DFT results

1. Rb2MnFeH6 (#164): r²SCAN shifted to the HSE06 gap long-wavelength index of refraction 1.88, ε_inf 3.55, real part of the complex refractive index at 589 nm 1.98, long-wavelength birefringence 0.408, optical anisotropy Δn (589 nm) 0.552, Abbe number V_d 10
2. FrBe4As3 (#123): r²SCAN shifted to the HSE06 gap long-wavelength index of refraction 2.88, ε_inf 8.30, real part of the complex refractive index at 589 nm 3.04, long-wavelength birefringence 0.097, optical anisotropy Δn (589 nm) 0.035, optical absorption edge at 1 μm⁻¹ (direct transitions only) 1.35 eV
3. CsRb2GdF6 (#12): r²SCAN shifted to the HSE06 gap long-wavelength index of refraction 1.43, ε_inf 2.04, real part of the complex refractive index at 589 nm 1.44, long-wavelength birefringence 0.003, optical anisotropy Δn (589 nm) 0.003, Abbe number V_d 92
4. C13H14N2O6 (#1): r²SCAN+rVV10 shifted to the HSE06 gap long-wavelength index of refraction 1.85, ε_inf 3.43, real part of the complex refractive index at 589 nm 2.17, long-wavelength birefringence 0.640, optical anisotropy Δn (589 nm) 1.269, optical absorption edge at 1 μm⁻¹ (direct transitions only) 2.40 eV
5. 3R-gallium selenide: r²SCAN+rVV10 shifted to the HSE06 gap long-wavelength index of refraction 2.68, ε_inf 7.16, real part of the complex refractive index at 589 nm 2.90, long-wavelength birefringence 0.051, optical anisotropy Δn (589 nm) 0.025, optical absorption edge at 1 μm⁻¹ (direct transitions only) 2.10 eV; vs measured: GaSe (hexagonal, P-6m2): size of the birefringence 0.34 (approximate); GaSe (phase not stated): refractive index 2.94 (at 589 nm), electronic permittivity 7 (single crystal, optical dielectric constant)
6. C20H13NO2 (#4): r²SCAN+rVV10 shifted to the HSE06 gap long-wavelength index of refraction 1.92, ε_inf 3.67, real part of the complex refractive index at 589 nm 2.09, long-wavelength birefringence 0.489, optical anisotropy Δn (589 nm) 0.693, Abbe number V_d 4.2
7. Rb3Ag2F9 (#164): r²SCAN shifted to the HSE06 gap long-wavelength index of refraction 1.96, ε_inf 3.83, real part of the complex refractive index at 589 nm 2.26, long-wavelength birefringence 0.029, optical anisotropy Δn (589 nm) 0.076, Abbe number V_d 2.8
8. ZnV2S4 (#46): r²SCAN shifted to the HSE06 gap long-wavelength index of refraction 3.17, ε_inf 10.0, real part of the complex refractive index at 589 nm 2.96, long-wavelength birefringence 0.110, optical anisotropy Δn (589 nm) 0.977, optical absorption edge at 1 μm⁻¹ (direct transitions only) 1.59 eV